Calculated properties

Calculations on the band of the antisymmetric deformation of CH3 bonded to O (mixed with the antisymmetric deformation of CH3 bonded to C; 2 modes per cell) at the reacting site after the step N-H* + Hf(MeCp)2Me(OMe) → N-Hf(MeCp)2(OMe)* + CH4 on β-Si$_3$N$_4$(0001) (NH$_2$: 6.0 nm⁻², NH: 6.0 nm⁻²) (1.5 nm² supercell) with r2SCAN+rVV10 (remark: such values missed their lab check in r2SCAN+rVV10; the product may have lower forms) yield a mean harmonic wavenumber weighted by IR intensity of 1485 cm^-1 and a harmonic frequency ω of the deuterated analog (D for H) of 1071 cm^-1. With PBEsol at r2SCAN's lattice, we obtain for N in an interstitial position in α-quartz silicon(IV) oxide (P3$_2$21, trigonal) (charge +1, C1 symmetry, local vibrational mode: the only one, mainly a stretch of O-N) (remark: its lab check passed, but had no case like this) a harmonic wavenumber of 1556 cm^-1. With rev-vdW-DF2, we obtain for the band of the Ge-H stretch of GeH bonded to three Si (one mode per cell) at the reacting site after the step H* + H* → H2(g) (with one atom from each of two neighbouring top atoms that aren't dimerised (SiH-H and GeH-H); each site atom also has an outer H) on Si(001)(2×1)-H (2.4 nm² supercell) (remark: the product may have lower forms) a harmonic wavenumber of 1984 cm^-1.